r2SCAN (VASP) predicts that substitutional O on the As site at the (111) extrinsic stacking fault in gallium arsenide GaAs (F$\bar{4}$3m) (charge +1) has a Bader charge on O at the site closest to the fault plane of -1.2 e, a distance from O on the site closest to the fault plane to its nearest Ga neighbor of 2.022 angstrom, an off-center displacement of O at the site closest to the fault plane of 0.49 angstrom, a Q$_{Bader}$(O), far from the fault of -1.2 e, a d$_{min}$(O–Ga) far from the fault of 2.021 angstrom and an off-center displacement of O far from the fault of 0.48 angstrom.

r2SCAN meta-GGA gives a Bi-for-Si substitution in Si$_{2}$N$_{2}$O (Cmc2$_{1}$) (charge +1, atom: O with 1 Si at 1.66 Å and 1 Bi at 1.99 Å, 2.0 Å from the defect) an O Bader charge q (ground state) of -1.29 e and a defect-induced change in the Bader charge on oxygen of 0.35 e.

r2SCAN on r2SCAN+rVV10 geometries gives a surface O atom (bonded to Ti, and to Hf of the adsorbate; accepting an H bond from O; 0.2 Å above the adsorbate-free surface's top heavy atom) beside reacted HfCp(NMe2)3 (turned into C11H24HfN3 (with H from the slab, on O)) on hydroxyl-covered anatase TiO$_{2}$(001) with a terminal OH density of 4.7 × 10¹⁴ cm⁻² (coverage 0.78 per nm²) (remark: the real surface's full reconstruction is left out; other products may be lower) a ground-state QTAIM charge of O of -1.15 e and a Bader charge on O in the core-hole state, including the charge of the hole of -0.73 e.

r2SCAN meta-GGA predicts that a Zn-site vacancy in wurtzite ZnO (P6$_{3}$mc) (charge -2) has a q$_{Bader}$(O) averaged over 3 atoms 2.2 Å from the defect center of -1.24 e, a QTAIM charge of a single O atom 2.3 Å away from the defect centre of -1.26 e, a q$_{Bader}$(Zn) averaged over 2 atoms 3.1 Å from the defect center of 1.27 e and a q$_{Bader}$(Zn) averaged over 10 atoms 3.2 Å from the defect center of 1.27 e.

r2SCAN on r2SCAN+rVV10 geometries gives an O atom (bonded to H and C, and to Si of the surface; donating an H bond to O) of intact adsorbed hexafluoroacetylacetone (enol) on bare NiSi(010), in the setting Pnma, whose b is the shortest axis (coverage 0.89 per nm²) (remark: the thin slab distorts; the surface is metastable, as it has a lower form) a ground-state QTAIM charge of O of -1.33 e, a Bader charge on O in the core-hole state, including the charge of the hole of -0.84 e and a number of electrons gained by the adsorbate on core-hole formation from Bader analysis, which overestimates the charge transfer of 0.51.

r2SCAN on r2SCAN+rVV10 geometries predicts that a surface O atom (bonded to H and In, and to Hf of the adsorbate; 0.8 Å above the adsorbate-free surface's top heavy atom) beside the adsorbed product of the step O-H* + Hf(NMe2)4 → O-Hf(NMe2)3* + HNMe2 on hydroxylated (111) surface of bixbyite-type In$_{2}$O$_{3}$ with a bridging OH coverage of 3.4 nm⁻² (coverage 0.56 per nm²) (remark: the product may have lower forms) has a ground-state QTAIM charge of O of -1.30 e and a Bader charge on O in the core-hole state, including the charge of the hole of -0.82 e.

r2SCAN meta-GGA gives an Al–Al defect pair (Al$_\text{Zr}$–Al$_\text{Zr}$) in hafnium zirconium oxide HfZrO$_{4}$ (Pc) (polar orthorhombic phase, Hf and Zr in alternate (001) planes, charge -2, atom: O with 1 Al at 1.85 Å and 2 Hf at 2.01 to 2.13 Å, 1.8 Å from the defect) an O Bader charge q (ground state) of -1.39 e and a defect-induced change in the Bader charge on oxygen of -0.05 e.

r2SCAN on r2SCAN+rVV10 geometries predicts that a surface O atom (bonded to 3 Mo, and to Ga of the adsorbate; 0.1 Å above the adsorbate-free surface's top heavy atom) beside intact adsorbed GaMe3 on half-monolayer (2×1) phase of O in triply coordinated sites on Mo(110) (coverage 0.89 per nm²) (remark: at best metastable, as a reacted form is lower) has a ground-state QTAIM charge of O of -1.20 e and a Bader charge on O in the core-hole state, including the charge of the hole of -0.81 e.

r2SCAN on r2SCAN+rVV10 geometries gives an O atom (bonded to C) of gaseous pivalic acid (tBuCOOH) (isolated molecule) a ground-state QTAIM charge of O of -1.19 e and a Bader charge on O in the core-hole state, including the charge of the hole of -0.66 e.

r2SCAN meta-GGA gives an O atom (bonded to 2 Ti at 1.90 to 2.03 Å and 1 Zr at 2.11 Å; 1.8 Å into the amorphous ZrO2 from the electrode's outer plane) in a stack of TiN(001)/amorphous ZrO$_{2}$/TiN(001) with an excess of 5.2 O atoms nm⁻² (remark: one small model of the interface) a ground-state QTAIM charge of O of -1.17 e and an electron gain on the core-hole atom in bands within about 1 eV of the Fermi level of -0.01.

r2SCAN meta-GGA gives Ni on Al's site in alpha-Al2O3 (R-3c) (charge +1, atom: O with 3 Al at 1.88 to 2.00 Å and 1 Ni at 1.90 Å, 1.9 Å from the defect) an O Bader charge q (ground state) of -1.40 e and a defect-induced change in the Bader charge on oxygen of 0.28 e.

r2SCAN meta-GGA predicts that Mo on Hf's site in monoclinic HfO2 (P21/c) (charge +2, atom: O with 1 Mo at 1.85 Å and 2 Hf at 2.21 to 2.28 Å, 1.8 Å from the defect) has an O Bader charge q (ground state) of -1.09 e and a defect-induced change in the Bader charge on oxygen of 0.20 e.